Calculated properties

r²SCAN+rVV10 predicts that the Ga2AsP (001) [zincblende (100)]/AlNbO4 (001) interface has a W_sep of 0.56 J m⁻², a shortest interfacial contact distance of 1.98 Å and an interface dipole of 0.78 eV.

r²SCAN+rVV10 gives Nb (110) bonded to rock salt-structured KCl (001) (remark: this method failed a lab check: a work of adhesion's change between two substrates) a W_sep of 0.37 J m⁻², an adhesion energy Wad (capped at twice the metal's surface energy) of 0.37 J m⁻² and an angle of contact of 148 degrees.